compound	space group	method	spectral reflectance R(λ) at 450 nm [%]	spectral reflectance R(λ) at 550 nm [%]	spectral reflectance R(λ) at 633 nm [%]	spectral reflectance R(λ) at 650 nm [%]
YNiGe	Pnma	DFT (r2SCAN)	40	43	46	47
Y3Zr2Sb3	P63/mcm	r²SCAN+rVV10	38	41	45	46